Formula  Case  Method  Remark  Core-level C 1s binding-energy shift (relative to C bonded to N and 2 C in gaseous aniline, after adding the adsorbate-free surface's work function) [eV]  Initial-state part of the C 1s shift (relative to C bonded to N and 2 C in gaseous aniline, after adding the adsorbate-free surface's work function) [eV]  Final-state (screening) part of the C 1s shift (relative to C bonded to N and 2 C in gaseous aniline, after adding the adsorbate-free surface's work function) [eV]
Cu(100) (clean surface)  C atom (bonded to 2 C and N, and to Cu of the surface) of intact adsorbed aniline, coverage 0.99 per nm²  r²SCAN ΔSCF on r²SCAN+rVV10 geometries  not checked against measurements  -0.91  2.34  -3.25